DFT results

With DFT (r2SCAN), we obtain for TiWB2 [Amm2] a λe-ph of 0.192 and an electron mean free path (EMFP) at 300 K of 18.01 nm.